According to GGA-PBEsol, cleavage through a sheet of Zn on Co sites in the (0001) plane of Co (space group P63/mmc) (4.78 Zn per nm² or 1 per 4 primitive cells of the plane, neutral cell, cut between atomic planes 1.98 Å apart) (remark: this method missed its lab check) has a change in the relaxed work of separation per Zn atom (its segregation energy from the crystal to the new surface, negative if it embrittles) of -0.81 eV and a relative change in the relaxed work of separation (from the pure crystal's) of -12.2 %.